According to BEEF-vdW, CoFeNbSi [F-43m] has a lowest zone-center optical phonon frequency (negative if imaginary) of 208.7 cm^-1.

At the GGA-PBEsol level, ScGa3Zn2O8 [R-3m] shows a hole eff. mass (directional harmonic avg.) of 1.522 m_e, a G_Hill of 75.79 GPa, a VRH-averaged elastic modulus E of 199.0 GPa, an elastic tensor component C11 of 293.4 GPa and an elastic tensor component C12 of 125.4 GPa.